| compound | space group | method | ΔH_f [eV atom⁻¹] |
|---|---|---|---|
| Bi2Sn2S5 | Pnma | r²SCAN+rVV10 | -0.5 |